In2O3 with an amorphous structure, In atom (bonded to 5 O; to 6 O without the defect; 2.48 Å from the defect) at an O vacancy (charge +2; the missing O was bonded to 4 In; nearest metals In at 2.5 Å, In at 2.5 Å, In at 2.5 Å, In at 2.7 Å and In at 3.5 Å) by r²SCAN (remark: such values missed their lab check, which had only other elements; a learned potential made the glass) => ¹¹⁵In quadrupole coupling C_Q (eQV_zz/h) 244 MHz, electric field gradient asymmetry parameter 0.85
amorphous indium-zinc oxide (2:1 In:Zn), In atom (bonded to 5 O; 3.42 Å from the defect) at interstitial H (charge -1; as a hydroxyl; nearest metals Zn at 2.5 Å, Zn at 2.6 Å, Zn at 2.6 Å, In at 2.7 Å and In at 2.8 Å) by r²SCAN (remark: such values missed their lab check, which had only other elements; a learned potential made the glass; it may ionize in a larger cell; metals trap two of the electrons, and in HSE06 such forms are almost never as stable as charge +1) => ¹¹⁵In quadrupole coupling C_Q (eQV_zz/h) -214 MHz, electric field gradient asymmetry parameter 0.25
amorphous indium-zinc oxide (5:1 In:Zn), In atom (bonded to 5 O; 3.69 Å from the defect) at interstitial H (charge -1; as H on metal; nearest metals In at 1.8 Å, In at 1.9 Å, In at 3.0 Å, In at 3.5 Å and Zn at 3.6 Å) by HSE06 on r2SCAN geometries (remark: such values missed their lab check, which had only other elements; a learned potential made the glass; usually not the lowest form at this charge) => ¹¹⁵In quadrupole coupling C_Q (eQV_zz/h) 229 MHz
amorphous 3:1:1 indium-gallium-zinc oxide, In atom (bonded to 6 O at 2.12 to 2.25 Å) (the lower in coupling of 2 such), defect-free, melt-quenched sample 7 by HSE06 on r2SCAN geometries (remark: such values missed their lab check, which had only other elements; a learned potential made the glass) => ¹¹⁵In quadrupole coupling C_Q (eQV_zz/h) -166 MHz
amorphous 3:2:1 indium-gallium-zinc oxide, In atom (bonded to 5 O at 2.07 to 2.19 Å) (the higher in coupling of 2 such), defect-free, melt-quenched sample 6 by r²SCAN (remark: such values missed their lab check, which had only other elements; a learned potential made the glass) => ¹¹⁵In quadrupole coupling C_Q (eQV_zz/h) 163 MHz, electric field gradient asymmetry parameter 0.74
amorphous 4:1:1 indium-gallium-zinc oxide, In atom (neighbours O at 2.07, 2.11, 2.18 and 2.21 Å; H at 1.98 Å; nearest metal In at 3.26 Å; 1.98 Å from the defect) at an O vacancy holding one H (charge -1; as H on metal; the missing O was bonded to 4 In; nearest metals In at 1.8 Å, In at 2.1 Å, In at 2.5 Å, In at 2.5 Å and Ga at 3.4 Å) by r²SCAN (remark: such values missed their lab check, which had only other elements; a learned potential made the glass; it may ionize in a larger cell; metals trap two of the electrons, and in HSE06 such forms are almost never as stable as charge +1) => ¹¹⁵In quadrupole coupling C_Q (eQV_zz/h) -267 MHz, electric field gradient asymmetry parameter 0.74
amorphous indium-zinc oxide (1:2 In:Zn), In atom (bonded to 6 O; 2.59 Å from the defect) at an O vacancy holding two H (charge +2; as one H on metal and a hydroxyl; the missing O was bonded to 2 In and 2 Zn; nearest metals Zn at 1.9 Å, In at 2.4 Å, Zn at 2.7 Å, In at 2.7 Å and Zn at 3.1 Å) by LAK on r2SCAN geometries (remark: such values missed their lab check, which had only other elements; a learned potential made the glass) => ¹¹⁵In quadrupole coupling C_Q (eQV_zz/h) -84 MHz
amorphous indium-gallium oxide (2:1 In:Ga), In atom (bonded to 6 O; 2.55 Å from the defect) at interstitial H (charge -1; as a hydroxyl; nearest metals In at 2.5 Å, In at 2.7 Å, In at 2.7 Å, In at 2.7 Å and In at 2.8 Å) by r²SCAN (remark: such values missed their lab check, which had only other elements; a learned potential made the glass; metals trap two of the electrons, and in HSE06 such forms are almost never as stable as charge +1; includes a lasting rearrangement of the glass) => ¹¹⁵In quadrupole coupling C_Q (eQV_zz/h) -158 MHz, electric field gradient asymmetry parameter 0.59
amorphous In-Ga-Zn oxide (In:Ga:Zn = 10:1:1), In atom (bonded to 6 O; 3.06 Å from the defect) at interstitial H (charge -1; as a hydroxyl; nearest metals In at 2.7 Å, In at 2.8 Å, In at 2.8 Å, In at 3.0 Å and In at 3.0 Å) by LAK on r2SCAN geometries (remark: such values missed their lab check, which had only other elements; a learned potential made the glass; metals trap two of the electrons, and in HSE06 such forms are almost never as stable as charge +1; includes a lasting rearrangement of the glass) => ¹¹⁵In quadrupole coupling C_Q (eQV_zz/h) 184 MHz
amorphous indium-gallium oxide (3:1 In:Ga), In atom (bonded to 5 O; to 6 O without the defect; 3.92 Å from the defect) at interstitial H (charge -1; as a hydroxyl; nearest metals In at 2.4 Å, In at 2.6 Å, In at 2.8 Å, In at 2.8 Å and In at 3.5 Å) by HSE06 on r2SCAN geometries (remark: such values missed their lab check, which had only other elements; a learned potential made the glass; it may ionize in a larger cell; metals trap two of the electrons, and in HSE06 such forms are almost never as stable as charge +1; includes a lasting rearrangement of the glass) => ¹¹⁵In quadrupole coupling C_Q (eQV_zz/h) -281 MHz
amorphous In-Zn oxide (In:Zn = 1:1), In atom (bonded to 5 O; 3.97 Å from the defect) at interstitial H (charge -1; as H on metal; nearest metals Zn at 1.7 Å, Zn at 1.8 Å, Zn at 2.8 Å, Zn at 3.1 Å and In at 3.5 Å) by HSE06 on r2SCAN geometries (remark: such values missed their lab check, which had only other elements; a learned potential made the glass; usually not the lowest form at this charge) => ¹¹⁵In quadrupole coupling C_Q (eQV_zz/h) 304 MHz